Compound & Space group & Theory & Remark & d_avg (Sn site to first-shell neighbours) [Å] \\
\hline
monoclinic Sn3N2P2 & P2_1/m & DFT (PBEsol) & - & 2.133 \\
monoclinic ordered SnS0.5Se0.25Te0.25 & Pm & r2SCAN+rVV10 & - & 2.691 \\
monoclinic Sn6TeS2Se3 & Cm & DFT (PBE) & - & 3.033 \\
monoclinic SnO & C2/m & DFT (PBE) & - & 2.532 \\
orthorhombic Sn2CGe & Pmm2 & DFT (PBEsol) & doubtful & 2.640 \\
monoclinic ordered Sn1.5Ge0.5C & Pm & DFT (PBE) & doubtful: the result may have an error that comes from the set-up or the analysis & 2.298 \\
monoclinic ordered SnS0.375Se0.375Te0.25 & Pm & rev-vdW-DF2 & - & 2.795 \\
monoclinic SnC & Cm & DFT (PBE) & - & 2.457 \\
monoclinic Sn6C5Ge & Cm & DFT (PBE) & - & 2.238 \\
tetragonal CSn9 & I-4 & r2SCAN meta-GGA & doubtful: the result may have an error that comes from the set-up or the analysis & 2.738 \\
monoclinic ordered Sn0.75Ge0.25O2 & Cm & DFT (PBE) & - & 2.058 \\